DFT results

r²SCAN predicts that tetragonal Sn2NbPbO6 (No. 99) has a volume of 15 Å³/atom. GGA-PBEsol predicts that Cd3HgTe4 (Fmm2) has a volume of 34 Å³/atom. r²SCAN predicts that rhombohedral Mg2Hg2S3Se (No. 160) has a volume of 25 Å³/atom. HSE gives trigonal Ti3TaTl2C2 (No. 156) a volume of 15 Å³/atom. rev-vdW-DF2 gives trigonal Ga4Al4Te3SeS4 (No. 156) (-4.5% uniaxial deformation along [11-20]) a volume of 25 Å³/atom. EAM (force field) predicts that rhombohedral Au2Ag3 (No. 166) has a volume of 17 Å³/atom. HSE gives tetragonal LiBGeS4 (No. 82) a volume of 19 Å³/atom. HSEsol predicts that cubic Ag2CaGe (No. 225) has a volume of 19 Å³/atom. GGA-PBEsol gives triclinic CaAg2TiSSe3 (No. 1) a volume of 24 Å³/atom. HSE predicts that Pb3Sc2O6 (I4/mmm) has a volume of 15 Å³/atom. HSE12+SOC gives HfCdMg2 (P4/mmm) a volume of 21 Å³/atom. HSE predicts that Zr4GeC2Se (P-6m2) has a volume of 16 Å³/atom.